DFT results

* Al6N5As (space group Pm): PBEsol formation energy -1.1 eV/atom
* Al₂InSc₃N₆ (space group Amm2): r²SCAN formation energy -1.5 eV/atom
* Ba₃O₂Se (space group P-3m1): PBEsol formation energy -2.3 eV/atom
* normal spinel Ga₂MgO₄: PBE formation energy -2.1 eV/atom
* GaNiNd (space group Pnma): PBE formation energy -0.6 eV/atom
* Si2C3 (space group R-3m): r²SCAN (remark: doubtful: it includes the strain energy of another functional's geometry) formation energy 0.5 eV/atom
* SnPtAlLi (space group F-43m): PBEsol formation energy -0.6 eV/atom
* SnZrTe₄, two-dimensional (2D) nanosheet: MACE-MPA-0 (machine-learned potential) formation energy -0.5 eV/atom
* InScSe₂Te (space group R3m): PBE+D3(BJ) formation energy -0.9 eV/atom
* SnAuAg (space group I4/mmm): r²SCAN formation energy -0.1 eV/atom
* ordered PbS₀.₅Se₀.₅ (space group R-3m), started as Cm: BLYP formation energy -0.7 eV/atom
* Zn₃Ge₃P₄Cl₄ (space group Imm2): SevenNet-0 (machine-learned potential) (remark: doubtful: it relaxed to a cell whose proportions differ from the given one's by over 8%) formation energy -0.4 eV/atom
* Ga₃AlCu₄O₈ (space group P-3m1): LDA formation energy -1.7 eV/atom
* In3Ga2P5 (space group R3m): PET-OMat-S (machine-learned potential) formation energy -0.3 eV/atom
* Zn₅MgS₃Se₃ (space group Pm): LAK (remark: doubtful: it includes the strain energy of another functional's geometry) formation energy -1.1 eV/atom
* CaH2 (space group P42/mnm): r²SCAN formation energy -0.5 eV/atom; vs observed: CaH2 (orthorhombic, C29 type, Pnma): formation enthalpy -45.1 kcal/mol